Computed values

Task: estimate the PBEsol result for a kink in the step along [011] on the (100) surface of Ni [Fm-3m] (unreconstructed, from the vicinal (11 -2 1) surface with kinks 7.3 Å apart and terraces 9.0 Å wide) (remark: the same calculation in r2SCAN+rVV10 missed its lab check).
Answer: E_kink 188 meV, average thermal kink spacing estimated at 25 °C for non-interacting kinks 190 nm, average thermal kink spacing estimated at 200 °C for non-interacting kinks 13 nm and average thermal kink spacing estimated at 400 °C for non-interacting kinks 3.4 nm

Q: What does PBEsol give for a kink site along the close-packed step edges (alternately A and B) on the (0001) face of Ru [P6₃/mmc] (A/B step average, obtained from the unreconstructed kinked (1̄ 3 2̄ 18) surface with 8.4 Å terraces and a kink every 6.7 Å) (remark: the same calculation in r2SCAN+rVV10 missed its lab check)?
A: The E_kink is 316 meV, the average thermal kink spacing estimated at 25 °C for non-interacting kinks is 30000 nm, the average thermal kink spacing estimated at 200 °C for non-interacting kinks is 310 nm and the average thermal kink spacing estimated at 400 °C for non-interacting kinks is 32 nm.

Task: estimate the PBEsol result for a kink in the {100}-microfaceted close-packed step (A step) on the (111) surface of Cu [Fm3̄m] (from the unreconstructed (659) vicinal surface, kink spacing 8.8 Å, terrace width 8.3 Å) (remark: the same calculation in r2SCAN+rVV10 missed its lab check).
Answer: E_kink 141 meV, average thermal kink spacing estimated at 25 °C for non-interacting kinks 30 nm, average thermal kink spacing estimated at 200 °C for non-interacting kinks 4.2 nm and average thermal kink spacing estimated at 400 °C for non-interacting kinks 1.7 nm